DFT results

When a surface Ru atom (bonded to 9 Ru, and to Ru of the adsorbate; level with the adsorbate-free surface's top heavy atom; one of 2 alike) beside reacted RuCp2 (split into C10H9Ru (on Ru) and H (on Ru)) on pristine Ru(0001) (adsorbate coverage of 0.99 per nm²) is calculated with r2SCAN ΔSCF on r2SCAN+rVV10 geometries (remark: its lab check passed, but had no case like this; other products may be lower), the Ru 3d5/2 core-level binding energy relative to E$_F$ (calibrated against one experimental peak) is 279.68 eV, the ruthenium 3d5/2 core-electron binding energy shift (ΔCEBE) from the same level in the substrate is -0.31 eV, the Ru 3d5/2 initial-state shift vs. the substrate line is -0.24 eV and the core-hole screening contribution to the Ru 3d5/2 BE shift relative to the substrate signal is -0.07 eV.
We ran RPBE ΔSCF on r2SCAN+rVV10 geometries on a surface Ru atom (bonded to 6 Al and 4 Ru, and to C and Si of the adsorbate; 0.3 Å above the adsorbate-free surface's top heavy atom) beside reacted SiMe3F (split into C2H6FSi (on Ru) and CH3 (on Ru)) on pristine RuAl(110) (adsorbate coverage of 1.00 per nm²) (remark: its lab check passed, but had no case like this; its calibration, in a metal, may not carry over; other products may be lower) and found that its Ru 3d5/2 core-level binding energy relative to E$_F$ (calibrated against one experimental peak) is 279.15 eV.